Computed values

Compound, Case, Functional, Remark, log10(kf/s⁻¹) at 200 °C, log10(kf/s⁻¹) at 300 °C, log10(kf/s⁻¹) at 400 °C, "log10 of the reverse rate coefficient in s⁻¹ per surface site at 300 °C, for unit coverages of the reacting species"
reaction cyclo[C(CH(CH3)2)CHCH2C(CH3)CHCH]* → cymene* + H* on Ru(0001), cymene: p-cymene, harmonic transition-state theory on rev-vdW-DF2, this method missed its lab check on barriers, 10.2, 10.8, 11.2, 3.3